## BiVO$_{4}$(010) [Pbcn] covered by HfMo$_{2}$(110) [Fd$\bar{3}$m]
r2SCAN+rVV10 with HSE06 band edges results
remark: this method failed a lab check: a barrier's change between two metals on one substrate
electron barrier: 0.359 eV
hole barrier: 3.19 eV

## CaIn$_{2}$P$_{2}$(10$\bar{1}$0) [P6$_{3}$/mmc] covered by Ag(110) [Fm$\bar{3}$m]
r2SCAN+rVV10 with HSE06 band edges results
remark: this method failed a lab check: a barrier's change between two metals on one substrate
electron barrier: 1.39 eV
hole barrier: -0.245 eV

## Ru2Si on CdSe(0001)
r2SCAN with HSE06 band edges results
remark: this method failed a lab check: a barrier's change between two contacts on one III–V crystal; this method failed a lab check: a barrier's change between two nitrides or other such compounds on Si or Ge
electron barrier: -0.371 eV
hole barrier: 1.79 eV

## C$_{49}$-TiSi$_{2}$ contact to AlGaSb$_{2}$(001)
r2SCAN with HSE06 band edges results
remark: this method failed a lab check: a barrier's change between two contacts on one III–V crystal; this method failed a lab check: a barrier's change between two nitrides or other such compounds on Si or Ge
electron barrier: 0.450 eV
hole barrier: 0.398 eV

## Cu$_{2}$O(110) [Pn$\bar{3}$m] covered by TaB$_{2}$(10$\bar{1}$1) [P6/mmm]
r2SCAN+rVV10 with HSE06 band edges results
remark: this method failed a lab check: a barrier's change between two metals on one substrate
electron barrier: 1.06 eV
hole barrier: 0.890 eV

## P-62m TaN(11-20) on I4/mmm Ba3In2O6(001)
r2SCAN+rVV10 with HSE06 band edges results
remark: this method failed a lab check: a barrier's change between two metals on one substrate
electron barrier: -0.250 eV
hole barrier: 2.37 eV

## ScAlCO(11$\bar{2}$0) [R$\bar{3}$m] covered by Nd(0001) [P6$_{3}$/mmc]
r2SCAN+rVV10 with HSE06 band edges results
remark: this method failed a lab check: a barrier's change between two metals on one substrate; 4f levels left out
electron barrier: 0.406 eV
hole barrier: 0.763 eV

## Cu(111) deposited on Sn-terminated CaSnO$_{3}$(010) (orthorhombic perovskite structure)
r2SCAN+rVV10 with HSE06 band edges results
electron barrier: 1.35 eV

## Bi$_{2}$Se$_{3}$O$_{10}$(11$\bar{1}$) [C2/c] covered by Ta(110) [Im$\bar{3}$m]
r2SCAN+rVV10 with HSE06 band edges results
remark: this method failed a lab check: a barrier's change between two metals on one substrate
electron barrier: 1.51 eV
hole barrier: 3.18 eV

## Pm-3m FeNi3(110) on P2/c ZnWO4(110)
r2SCAN+rVV10 with HSE06 band edges results
remark: this method failed a lab check: a barrier's change between two metals on one substrate
electron barrier: 0.535 eV
hole barrier: 3.81 eV

## In contact to GaAs(110)
r2SCAN with HSE06 band edges results
remark: this method failed a lab check: a barrier's change between two contacts on one III–V crystal; this method failed a lab check: a barrier's change between two nitrides or other such compounds on Si or Ge
electron barrier: 0.892 eV
hole barrier: 0.334 eV
measured: In on GaAs: Schottky barrier for electrons 0.83 eV (300 K, n-type), Schottky barrier for holes 0.55 eV (single crystal, (110) face, in situ cleaved, p-type, UPS)

## 1L-WSe$_{2}$ supported on Mo(111)
r2SCAN+rVV10 with HSE06 band edges results
remark: this method failed a lab check: a barrier's change between two contacts, against spectra
electron barrier: 0.709 eV
hole barrier: 1.04 eV

## 1L-WSe$_{2}$ supported on Cr(100)
r2SCAN+rVV10 with HSE06 band edges results
remark: this method failed a lab check: a barrier's change between two contacts, against spectra
electron barrier: 0.662 eV
hole barrier: 1.09 eV

## Pbcn W2C(010) on F-43m BeS(110)
r2SCAN+rVV10 with HSE06 band edges results
remark: this method failed a lab check: a barrier's change between two metals on one substrate
electron barrier: 1.69 eV
hole barrier: 2.39 eV

## BiScO$_{3}$(010) [Cc] covered by Au(110) [Fm$\bar{3}$m]
r2SCAN+rVV10 with HSE06 band edges results
remark: this method failed a lab check: a barrier's change between two metals on one substrate
electron barrier: 1.25 eV
hole barrier: 2.34 eV

## SrCuAs(10$\bar{1}$0) [P6$_{3}$/mmc] covered by ZrSi$_{2}$(010) [Cmcm]
r2SCAN+rVV10 with HSE06 band edges results
remark: this method failed a lab check: a barrier's change between two metals on one substrate
electron barrier: 0.737 eV
hole barrier: -0.212 eV

## AgScSe$_{2}$(10$\bar{1}$0) [P$\bar{3}$m1] covered by LaMg(100) [Pm$\bar{3}$m]
r2SCAN+rVV10 with HSE06 band edges results
remark: this method failed a lab check: a barrier's change between two metals on one substrate
electron barrier: 0.352 eV
hole barrier: 0.998 eV

## Sc$_{2}$Si$_{2}$O$_{7}$(010) [C2/m] covered by Ag(110) [Fm$\bar{3}$m]
r2SCAN+rVV10 with HSE06 band edges results
remark: this method failed a lab check: a barrier's change between two metals on one substrate
electron barrier: 2.50 eV
hole barrier: 3.89 eV

## Yb contact to Ga$_{2}$AsSb(110)
r2SCAN with HSE06 band edges results
remark: this method failed a lab check: a barrier's change between two contacts on one III–V crystal; this method failed a lab check: a barrier's change between two nitrides or other such compounds on Si or Ge
electron barrier: 0.118 eV
hole barrier: 0.294 eV

## AlNbO$_{4}$(110) [C2/m] covered by YbHg(110) [Pm$\bar{3}$m]
r2SCAN+rVV10 with HSE06 band edges results
remark: this method failed a lab check: a barrier's change between two metals on one substrate
electron barrier: 0.529 eV
hole barrier: 4.59 eV

## TaN contact to AlSb(001)
r2SCAN with HSE06 band edges results
remark: this method failed a lab check: a barrier's change between two contacts on one III–V crystal; this method failed a lab check: a barrier's change between two nitrides or other such compounds on Si or Ge
electron barrier: 1.12 eV
hole barrier: 0.449 eV

## RuP$_{2}$(101) [Pnnm] covered by Pt(100) [Fm$\bar{3}$m]
r2SCAN+rVV10 with HSE06 band edges results
remark: this method failed a lab check: a barrier's change between two metals on one substrate
electron barrier: 0.635 eV
hole barrier: 0.411 eV

## NiSi$_{2}$ contact to Si(110), with interfacial Al
r2SCAN with HSE06 band edges results
remark: this method failed a lab check: a barrier's change on adding atoms
electron barrier: 0.451 eV
hole barrier: 0.668 eV

## ZnSe(110) [F$\bar{4}$3m] covered by TaO$_{2}$(100) [P4$_{2}$/mnm]
r2SCAN+rVV10 with HSE06 band edges results
remark: this method failed a lab check: a barrier's change between two metals on one substrate
electron barrier: 0.930 eV
hole barrier: 1.41 eV

## Rb$_{2}$S(111) [Fm$\bar{3}$m] covered by HgIn(01$\bar{1}$2) [R$\bar{3}$m]
r2SCAN+rVV10 with HSE06 band edges results
remark: this method failed a lab check: a barrier's change between two metals on one substrate
electron barrier: 1.06 eV
hole barrier: 1.90 eV

## Ba$_{2}$SnO$_{4}$(001) [I4/mmm] covered by MoN(10$\bar{1}$0) [P6$_{3}$mc]
r2SCAN+rVV10 with HSE06 band edges results
remark: this method failed a lab check: a barrier's change between two metals on one substrate
electron barrier: 0.776 eV
hole barrier: 3.65 eV

## LaCuOSe(102) [P4/nmm] covered by Ag(100) [Fm$\bar{3}$m]
r2SCAN+rVV10 with HSE06 band edges results
remark: this method failed a lab check: a barrier's change between two metals on one substrate
electron barrier: 1.62 eV
hole barrier: 1.00 eV

## Pmmn RuB2(110) on I4/mmm Ba2ZrO4(001)
r2SCAN+rVV10 with HSE06 band edges results
remark: this method failed a lab check: a barrier's change between two metals on one substrate
electron barrier: 2.02 eV
hole barrier: 2.59 eV

## 1L-MoS$_{2}$ supported on 1T-TaS$_{2}$
r2SCAN+rVV10 with HSE06 band edges results
remark: this method failed a lab check: a barrier's change between two contacts, against spectra
electron barrier: 1.06 eV
hole barrier: 1.02 eV

## SrBi$_{2}$O$_{4}$(100) [C2/m] covered by MoSi$_{2}$(101) [I4/mmm]
r2SCAN+rVV10 with HSE06 band edges results
remark: this method failed a lab check: a barrier's change between two metals on one substrate
electron barrier: 0.953 eV
hole barrier: 2.58 eV

## Fe(110) deposited on Li$_{2}$O(111) (antifluorite structure)
r2SCAN+rVV10 with HSE06 band edges results
electron barrier: 4.38 eV

## Ag$_{2}$BaS$_{2}$(0001) [P$\bar{3}$m1] covered by NdZn(100) [Pm$\bar{3}$m], fit 2
r2SCAN+rVV10 with HSE06 band edges results
remark: this method failed a lab check: a barrier's change between two metals on one substrate; 4f levels left out
electron barrier: -0.108 eV
hole barrier: 2.10 eV